Computed values

Q: What does SCAN give for Ca$_{3}$V$_{2}$O$_{8}$ [C2/m, No. 12]?
A: The direction-averaged hole mass m$_{h}$ (harmonic mean) is 2.350 m0.

Q: What does PBEsol give for SnGe$_{4}$Se$_{4}$Te [R3m, No. 160] (remark: doubtful: the gap is so narrow that the bands may be inverted)?
A: The direction-averaged hole mass m$_{h}$ (harmonic mean) is 0.186 m0.

Q: What does PBEsol give for K$_{2}$TaNbO$_{6}$ [Imm2, No. 44] (remark: doubtful)?
A: The direction-averaged hole mass m$_{h}$ (harmonic mean) is 1.465 m0.

Task: estimate the PBEsol result for AgBGeO$_{4}$ [I-4, No. 82] (remark: doubtful).
Answer: direction-averaged hole mass m$_{h}$ (harmonic mean) 2.959 m0

Task: estimate the N12 result for Mg$_{2}$CdZn$_{2}$S$_{5}$ [I-4m2, No. 119].
Answer: direction-averaged hole mass m$_{h}$ (harmonic mean) 0.585 m0

Task: estimate the r2SCAN+D3(BJ)-ATM result for Ba4N2HBr [R-3m].
Answer: direction-averaged hole mass m$_{h}$ (harmonic mean) 1.410 m0

Task: estimate the mBJ result for InGa$_{2}$Al$_{3}$SbP$_{5}$ [R3, No. 146].
Answer: direction-averaged hole mass m$_{h}$ (harmonic mean) 0.382 m0

Task: estimate the optPBE-vdW result for Sr$_{4}$PbO$_{6}$ [R-3c, No. 167] (remark: doubtful).
Answer: direction-averaged hole mass m$_{h}$ (harmonic mean) 2.738 m0